Simulation summary

## monoclinic HfTaWMo (Pm)
DFT-PBEsol results
volume: 17 Å³/atom

## orthorhombic Y$_{4}$GaN$_{5}$ (Immm)
DFT-r2SCAN results
volume: 14 Å³/atom